Calculated properties

Boltzmann equation in r2SCAN+rVV10 predicts that zinc-blende CdTe (space group F-43m) (temperature: 300) has a mean lattice thermal conductivity at 300 K by the Boltzmann equation in r2SCAN of 5.60 W/(m K), a lattice thermal conductivity in its worst direction at 300 K by the Boltzmann equation in r2SCAN of 5.60 W/(m K), a ratio of the best direction's lattice thermal conductivity to the worst's at 300 K by the Boltzmann equation in r2SCAN of 1.00, a mean width of the phonons, as a share of their frequency, at 300 K by the Boltzmann equation in r2SCAN of 2.70 % and a share of the lattice thermal conductivity that is tunnelling between modes at 300 K by the Boltzmann equation in r2SCAN of 1.59 %. When it is measured, the thermal conductivity is 6.2 W/(m K).
Boltzmann equation in r2SCAN+rVV10 gives Sc2MgNa2Te5 (space group #156) (temperature: 300) a mean lattice thermal conductivity at 300 K by the Boltzmann equation in r2SCAN of 1.67 W/(m K), a lattice thermal conductivity in its worst direction at 300 K by the Boltzmann equation in r2SCAN of 0.65 W/(m K), a ratio of the best direction's lattice thermal conductivity to the worst's at 300 K by the Boltzmann equation in r2SCAN of 3.36, a mean width of the phonons, as a share of their frequency, at 300 K by the Boltzmann equation in r2SCAN of 2.80 % and a share of the lattice thermal conductivity that is tunnelling between modes at 300 K by the Boltzmann equation in r2SCAN of 8.00 %.